Computed values

compound & symmetry & functional & magnetisation [T] & spin polarisation at Fermi level [%] \\
\hline
ScRuCu2 & P4/mmm, #123 & r2SCAN meta-GGA & 0.11 & -20 \\
orthorhombic WNi$_2$Rh$_3$ & Cmmm & r2SCAN meta-GGA & 0.26 & -10 \\